Task: estimate the rev-vdW-DF2 result for SiBr$_{2}$Cl$_{2}$* on the Si-terminated hexagonal MoSi$_{2}$(10-11) surface.
Answer: adsorption-induced change in zero-point energy 0.02 eV, net QTAIM charge on the adsorbate -0.03 e, Δφ on adsorption at 1.07 nm² per adsorbate -0.14 eV and upper end of the adsorbate's harmonic vibrational spectrum 582 1/cm